[r2SCAN] KNaPtO2 in P21/m: mass per unit volume = 6.28 g/cm3, cohesive energy = 3.85 eV/atom
[r2SCAN] Ca2GeO4 in Pnma: mass per unit volume = 3.56 g/cm3, E_compound − E_competing phases = -34 meV per atom, cohesive energy = 5.55 eV/atom; vs experimental value: density 3.53 g/cm³ (γ, olivine type)
[r2SCAN] Ga2AgSi2AsP4 in C2, #5: mass per unit volume = 4.14 g/cm3, E_compound − E_competing phases = 36 meV per atom, cohesive energy = 3.69 eV/atom
[PBEsol] HfTaGeAs3 in Pmm2: mass per unit volume = 10.35 g/cm3, E_compound − E_competing phases = 49 meV per atom, DOS at the Fermi level = 0.27 per eV per atom
[r2SCAN+rVV10] AgHgInS3 in C2221: mass per unit volume = 5.93 g/cm3, E_compound − E_competing phases = 15 meV per atom, cohesive energy = 3.07 eV/atom
[r2SCAN] RuBa3NaS6 in R-3c, #167: mass per unit volume = 4.25 g/cm3, cohesive energy = 4.42 eV/atom
[r2SCAN] InIr6HfB in P4/mmm, #123: mass per unit volume = 18.49 g/cm3, E_compound − E_competing phases = 13 meV per atom, cohesive energy = 6.96 eV/atom, DOS at the Fermi level = 0.39 per eV per atom
[r2SCAN] Mg2Ni9Ga8 in I4/m: mass per unit volume = 7.81 g/cm3, E_compound − E_competing phases = 44 meV per atom, cohesive energy = 3.92 eV/atom, DOS at the Fermi level = 0.46 per eV per atom
[r2SCAN+D4] V2O5 in C2/m, no spin: mass per unit volume = 3.42 g/cm3; vs experimental value: V2O5 (rhombic, Pmmn): density 3.357 g/cm³ (291 K)
[r2SCAN] Al3Be2BS8 in C2, #5: mass per unit volume = 2.44 g/cm3, E_compound − E_competing phases = 54 meV per atom, cohesive energy = 4.49 eV/atom
[r2SCAN] AlGaY in P63/mmc, #194: mass per unit volume = 4.97 g/cm3, E_compound − E_competing phases = 15 meV per atom, cohesive energy = 4.18 eV/atom, DOS at the Fermi level = 0.28 per eV per atom
[r2SCAN+U] Ca5Mg4V6O24 in I4122: mass per unit volume = 3.43 g/cm3, E_compound − E_competing phases = -36 meV per atom
[r2SCAN] AgLuCaTe3 in R3m, #160: mass per unit volume = 6.19 g/cm3, E_compound − E_competing phases = 33 meV per atom, cohesive energy = 3.96 eV/atom
[r2SCAN] In5LiNa2K2O10 in R-3m, #166: mass per unit volume = 5.57 g/cm3, E_compound − E_competing phases = 9 meV per atom, cohesive energy = 4.15 eV/atom
[r2SCAN] WTaKSi4N8 in Pmc21, #26: mass per unit volume = 5.87 g/cm3, E_compound − E_competing phases = 22 meV per atom, cohesive energy = 6.07 eV/atom
[r2SCAN+rVV10] Pt3Ba4Si16P4 in P-43n, #218: mass per unit volume = 5.23 g/cm3, E_compound − E_competing phases = 82 meV per atom, cohesive energy = 4.89 eV/atom